bare Ru(0001), Ru atom (bonded to 7 C, and to 3 Ru of the surface) of intact adsorbed tricarbonyl(2,3-dimethylbutadiene)ruthenium, coverage 0.99 per nm² by r2SCAN+rVV10 (remark: at best metastable, as a reacted form is lower) => shortest Ru–C bond length 1.95 Å, length of the longest ruthenium–carbon bond 2.23 Å, bond length from adsorbate Ru to surface Ru 2.76 Å, height above the topmost non-hydrogen atom of the adsorbate-free surface 2.4 Å
Ge-I, substitutional nitrogen, at the measured lattice, charge 0, spin 1/2, about C3v symmetry, nucleus: Ge with 4 Ge at 2.45 to 2.46 Å, 8.26 Å from the atom with the most spin, mean of 6 alike by PBEsol on HSE06 geometries (remark: probably depends on the cell's size; sensitive to the k-mesh; rough, as it's sensitive to the k-mesh; the isotropic part lacks core polarization) => a_iso(⁷³Ge) -9.62 MHz, b(⁷³Ge) (hyperfine tensor with A∥ = a + 2b) -0.19 MHz
adsorbed Rh atom on Al-terminated RhAl(210) (CsCl type), unreconstructed surface, lowest-energy termination by r2SCAN (remark: this method missed its lab check on pure metals' adatoms; a lower path may exist; uses lower magnetic states in which it wasn't relaxed) => migration barrier across [001] 2.51 eV, Ea of diffusion ⊥ [001], formation energy included, stoichiometric crystal at 300 °C 3.14 eV
amorphous In2O3, O atom (of a hydroxyl; neighbours In at 2.19 Å (which has 5 O), In at 2.25 Å (5 O), In at 2.54 Å (6 O); H at 0.978 Å; 0.98 Å from the defect) at interstitial H (charge +1; as a hydroxyl; nearest metals In at 2.6 Å, In at 2.6 Å, In at 2.6 Å, In at 3.1 Å and In at 3.5 Å), 1 eV broadening, energy scale calibrated to ZnO's measured peak by LAK with a full core hole on r2SCAN geometries (remark: such values missed their lab check; a learned potential made the glass) => O K-edge XANES onset energy at σ = 0.25 Mb 533.23 eV, absorption-weighted mean photon energy ⟨E⟩ at the O K edge from 528 to 548 eV 539.11 eV, O K-edge XAS peak position (1st of 2 peaks) 535.6 eV, O K-edge absorption peak energy (2nd of 2 peaks) 538.9 eV
wurtzite-type Al₀.₇₅Sc₀.₂₅N containing 8.33 at.% substitutional phosphorus on an anion basis, zero stress, single Al₃₆Sc₁₂P₄N₄₄ SQS, homogeneous polarization switching via the nonpolar h-BN-like phase by r2SCAN (remark: not checked against measurements) => ferroelectric switching barrier 225.4 meV per formula unit, relative energy of the reversed state (initial state = 0, dopants not redistributed) 35.5 meV per formula unit, spontaneous polarisation along c, taken as half the switched charge 105.4 μC/cm2
interstitial Ti inside the layer in free-standing monolayer 2H-MoSe2 by dielectric-dependent range-separated hybrid r2SCAN (remark: the same atoms are lower as another defect; such values missed their lab check) => donor level (+/0) above Ev 0.43 eV, donor ionization energy (+/0) 2.01 eV, position of the +1/0 defect transition level relative to E_vac -5.56 eV, acceptor ionization energy (0/-) 2.06 eV, acceptor level (0/-) below Ec 0.38 eV, position of the 0/-1 defect transition level relative to E_vac -3.93 eV
cassiterite (SnO₂), carbon dopant on an oxygen site, charge -1, spin 1/2, about C2v symmetry, nucleus: O with 3 Sn at 1.99 to 2.12 Å, 2.72 Å from the atom with the most spin by r2SCAN on HSE06 geometries (remark: in a test radical the isotropic part was over 25% off the all-electron value) => isotropic part of the ¹⁷O hyperfine tensor 7.88 MHz, ¹⁷O axial hyperfine parameter b with A∥ = a + 2b -1.57 MHz
the gas-phase ion-pair formation e⁻ + SnCl2(SMe2) → SnCl2⁻ + Me2S⁺ + e⁻ by B2GP-PLYP-D3(BJ)//ωB97X-D3(BJ) (remark: not checked against measurements) => thermochemical reaction threshold ΔE(0 K) 7.88 eV